HSE06 on r2SCAN geometries run on amorphous InGaZnO4 with a low mass density of 5.24 g cm⁻³, Zn atom (bonded to 4 O at 1.96 to 2.08 Å), no defects, quench #8 (remark: such values missed their lab check; a learned potential made the glass) finished: C_Q(⁶⁷Zn) = 23.7 MHz